Simulation summary

Q: What does r2SCAN on r2SCAN+rVV10 geometries give for an N atom (in NH; bonded to H, and to F and 2 Al of the surface) of reacted NH (turned into FHN (with F from the slab, on Al)) on fluorinated α-Al2O3(0001) surface with 15.3 bridging F atoms per nm² (adsorbate coverage of 0.73 per nm²) (remark: other products may be lower)?
A: The Q_Bader of N (ground state) is -0.92 e, the net Bader charge of the core-ionized nitrogen atom, core-hole charge included is -0.78 e and the increase in the adsorbate's Bader electron population with the core hole (an overestimate of the charge transfer) is 0.59.

Q: What does r2SCAN on r2SCAN+rVV10 geometries give for an N atom (in C4H13N2Si; bonded to 2 C and Si) of the adsorbed product of the step O-H* + SiH(NMe2)3 → O-SiH(NMe2)2* + HNMe2 on (101)-oriented α-cristobalite SiO2 with a single-silanol surface concentration of 4.9 × 10¹⁴ cm⁻² (adsorbate coverage of 0.61 per nm²) (remark: the product may have lower forms)?
A: The Q_Bader of N (ground state) is -1.58 e, the net Bader charge of the core-ionized nitrogen atom, core-hole charge included is -1.34 e and the increase in the adsorbate's Bader electron population with the core hole (an overestimate of the charge transfer) is 0.08.

Q: What does r2SCAN on r2SCAN+rVV10 geometries give for an N atom (bonded to N, and to Ta of the surface) of intact adsorbed N2O on clean, distorted cubic TaN(100) surface (adsorbate coverage of 0.65 per nm²) (remark: the thin slab distorts; the surface is metastable, as it has a lower form; at best metastable, as a reacted form is lower)?
A: The Q_Bader of N (ground state) is -0.67 e, the net Bader charge of the core-ionized nitrogen atom, core-hole charge included is -0.73 e and the increase in the adsorbate's Bader electron population with the core hole (an overestimate of the charge transfer) is 0.89.

Task: estimate the r2SCAN on r2SCAN+rVV10 geometries result for an N atom (in C4H12N, which has no bond to the surface; bonded to 3 H and C; donating 2 H bonds to O) of reacted BuNH2 (turned into C4H12N (with H from the slab, with no bond to the surface)) on TiN(111), with a full layer of O in the places of the next N, and H on one O in three (coverage 1.08 per nm²) (remark: an idealized termination; other products may be lower; the hole is probably overscreened in this small cell; a charge-transfer final state, so the main line may lie higher).
Answer: net Bader charge of the core-ionized nitrogen atom, core-hole charge included -1.36 e and increase in the adsorbate's Bader electron population with the core hole (an overestimate of the charge transfer) 0.56

Task: estimate the r²SCAN result for the boron–vacancy complex (B(Al)–V(N)) in aluminum nitride (AlN) (charge state +3).
Answer: average partial charge from Bader analysis of 3 nitrogen atoms 2.0 Å away from the defect center -2.34 e, Bader charge on a single Al atom at 2.8 Å from the defect centre 2.40 e, average partial charge from Bader analysis of 2 aluminum atoms 3.0 Å away from the defect center 2.33 e, average partial charge from Bader analysis of 2 aluminum atoms 3.1 Å away from the defect center 2.40 e, Bader charge on a single Al atom at 3.2 Å from the defect centre 2.37 e and average partial charge from Bader analysis of 2 nitrogen atoms 3.3 Å away from the defect center -2.39 e

Q: What does r2SCAN on r2SCAN+rVV10 geometries give for an N atom (in C8H24N4Ta; bonded to 2 C and Ta; accepting an H bond from N; one of 4 alike) of the adsorbed product of the step N-H* + Ta(NMe2)5 → N-Ta(NMe2)4* + HNMe2 on NH2- and NH-covered beta-phase Si3N4(0001) (6.0 and 6.0 per nm², respectively) (adsorbate coverage of 0.67 per nm²) (remark: the product may have lower forms)?
A: The Q_Bader of N (ground state) is -1.25 e, the net Bader charge of the core-ionized nitrogen atom, core-hole charge included is -1.18 e, the increase in the adsorbate's Bader electron population with the core hole (an overestimate of the charge transfer) is 0.14 and the difference between the highest and lowest initial-state N 1s shifts of like atoms is 0.26 eV.

Q: What does r²SCAN give for the nitrogen–nitrogen complex (N(i)–N(i)) in baddeleyite-type hafnium oxide (charge 0, atom: N with 1 N at 1.14 Å and 5 Hf at 2.33 to 2.91 Å, part of the defect)?
A: The QTAIM atomic charge of N in the ground state is -0.23 e.

Q: What does r2SCAN on r2SCAN+rVV10 geometries give for an N atom (bonded to 3 C) of gaseous N,N'-diisopropyl-N'',N''-dimethylguanidine (Hguan) (gas phase, single molecule)?
A: The Q_Bader of N (ground state) is -1.23 e and the net Bader charge of the core-ionized nitrogen atom, core-hole charge included is -1.17 e.

Q: What does r²SCAN give for an N atom (bonded to 5 Ti at 2.08 to 2.13 Å; 2.4 Å into the electrode from the electrode's outer plane) in a stack of TiN(001)/m-HfO2(010)/TiN(001) (+7.5 O/nm²) (remark: one small model of the interface)?
A: The topological (Bader) charge of N in the ground state is -1.70 e.

Q: What does r2SCAN (VASP) give for N on As's site at the coherent twin boundary on (111) in GaAs (F-43m) (a rotation twin, charge 0)?
A: The Bader charge on N at the site closest to the fault plane is -1.4 e, the closest nitrogen–gallium contact at the position nearest the plane of the fault is 2.073 Å, the off-center displacement of N at the site closest to the fault plane is 0.00 Å, the Bader charge on N in the bulk-like region far from the fault is -1.4 e, the shortest N–Ga bond length far from the fault is 2.075 Å and the distance of the N atom from its ideal site in the bulk-like region far from the fault is 0.00 Å.

Q: What does r2SCAN on r2SCAN+rVV10 geometries give for an N atom (bonded to H and 2 C) of intact adsorbed imidazole on Mo(110), with half a layer of O in threefold hollows (2×1) (coverage 0.89 per nm²) (remark: at best metastable, as a reacted form is lower)?
A: The Q_Bader of N (ground state) is -1.32 e, the net Bader charge of the core-ionized nitrogen atom, core-hole charge included is -1.25 e and the increase in the adsorbate's Bader electron population with the core hole (an overestimate of the charge transfer) is 0.73.

Q: What does r2SCAN on r2SCAN+rVV10 geometries give for an N atom (bonded to 2 C and Hf) of intact adsorbed Hf(NMe2)4 on amorphous InGaZnO4 with 6.9 OH per nm² (coverage 0.86 per nm²) (remark: one small patch, and a learned potential made the glass; the surface is metastable, as it has a lower form)?
A: The Q_Bader of N (ground state) is -1.28 e, the net Bader charge of the core-ionized nitrogen atom, core-hole charge included is -1.21 e and the increase in the adsorbate's Bader electron population with the core hole (an overestimate of the charge transfer) is 0.15.

Task: estimate the r²SCAN result for the sulfur–nitrogen complex (S(N)–N(i)) in gallium nitride (GaN) (charge 0, atom: N with 1 S at 1.64 Å and 3 Ga at 1.87 to 2.28 Å, 1.6 Å from the defect).
Answer: QTAIM atomic charge of N in the ground state -1.58 e and change in N Bader charge relative to the perfect crystal 0.03 e

Task: estimate the r2SCAN on r2SCAN+rVV10 geometries result for an N atom (bonded to 2 C and Si, and to Co of the surface; one of 2 alike) of intact adsorbed SiMe2(NMe2)2 on uncovered (0001) face of cobalt (adsorbate coverage of 1.19 per nm²).
Answer: Q_Bader of N (ground state) -1.46 e

Task: estimate the r²SCAN result for nitrogen in an interstitial position in niobium (Nb) (Im-3m) (lowest-energy site, N coordinated by 6 Nb).
Answer: net Bader charge of nitrogen -1.71 e and volume of the N atom's Bader basin 9.7 Å³

Task: estimate the r2SCAN on r2SCAN+rVV10 geometries result for an N atom (bonded to N, and to Ni of the surface) of intact adsorbed N2 on clean NiSi(010) (Pnma setting, b the shortest axis) (adsorbate coverage of 0.89 per nm²) (remark: the thin slab distorts; the surface is metastable, as it has a lower form).
Answer: Q_Bader of N (ground state) -0.34 e, net Bader charge of the core-ionized nitrogen atom, core-hole charge included -0.81 e and increase in the adsorbate's Bader electron population with the core hole (an overestimate of the charge transfer) 0.94